With r2SCAN, we obtain for AlHfV (P4/nmm, tetragonal) a bulk resistivity × MFP, c direction of 15.60 10⁻¹⁶ Ω m².
Calculations on Co$_2$FeRh (I$\bar{4}$m2, tetragonal) (4 GPa) with r2SCAN+rVV10 yield a density of electronic states g(E) within roughly 0.2 eV on either side of the Fermi level of 0.708 states/eV per atom, an average Fermi velocity of 3.915 10⁵ m/s, a spin polarization near E$_F$ of -58.44 % and a maximum local spin moment of 3.034 μ_B.